DFT results

crystal & symmetry & case & theory & remark & result \\
\hline
Rh2Cr & - & (10-10) film, about 12 Å thick, with Ru for the outermost Rh & r²SCAN & doubtful & average DOS within approximately ±0.2 eV of the Fermi level 0.969 states/eV per atom; spin polarisation in the vicinity of the Fermi level 41.10 %; highest spin moment of any atom 3.351 μB \\
Pt3S2Te3Se & - & sheet & LDA & doubtful & CBM depth below vacuum 4.7 eV \\
Bi2Mg3 & No. 167 & (0001)-oriented surface, 17.2 Å film & MS-PBEl & - & E_vac − E_VBM 5.0 eV \\
Al6Cu2IrRu3 & No. 99 & neutral V_Al (site 5 of 6), 48-atom cell, from the pure elements & PET-MAD-S 1.6 (machine-learned potential) & - & defect formation enthalpy ΔHf 1.2 eV \\